DFT results

Si: silicon with 1 C and 1 P added, and 3 Si removed, in charge state +1, structure 537e80 | r²SCAN | energy from the start -0.83 eV
SiC: 4H-SiC with 1 B and 1 N added, and 1 C removed, structure ab6cea | PBEsol | energy from the start -1.48 eV
HfO2: monoclinic HfO2 with 1 O and 3 H added, in charge state −1, structure b96907 | r²SCAN | energy from the start -3.40 eV
SiO2: α-quartz with 2 N and 1 O added, structure 508d4a | PBEsol | energy from the start -9.54 eV